## Rb$_2$Ag$_2$PdTe$_3$ (001) surface [P2$_1$/m]
RPBE results
remark: on (001), next to Rb and Te
dissociative chemisorption energy of O$_2$ with fragments on neighbouring sites at the RPBE level: -1.27 eV

## BaPtSb (10$\bar{1}$1) surface [P$\bar{6}$m2]
RPBE results
remark: on the Pt side of (10−11), next to Ba, Pt and Sb
dissociative chemisorption energy of O$_2$ with fragments on neighbouring sites at the RPBE level: -3.94 eV

## Ag2PbTe3 [P-3m1], (10-12) surface
RPBE results
remark: on (10−12), nearest to Te
dissociative chemisorption energy of O$_2$ with fragments on neighbouring sites at the RPBE level: -2.03 eV